{"compound": "a free-standing (100) film of 6 cation layers cut from monoclinic (P21/c) ZrO2", "system": "at +3% biaxial strain, bare", "method": "r2SCAN on r2SCAN+rVV10 geometries", "remark": "not checked against measurements", "surface energy (mean of both faces, relative to the equally strained crystal) [J/m2]": 1.6, "energy relative to the bulk monoclinic (P21/c) phase without strain [meV per cation]": 554.5, "energy of the equally strained crystal that it was cut from relative to the bulk monoclinic (P21/c) phase without strain [meV per cation]": 59.9, "magnitude of the difference between its faces' vacuum levels [eV]": 0.00}